Calculated properties

crystal; space group; theory; shear modulus [GPa]; elastic modulus (E) [GPa]
chromium rhenium ruthenium phosphide CrReRuP; #82; DFT (r2SCAN); 97.8; 257
L12 LuPt3; #221; DFT (PBE); 79.6; 208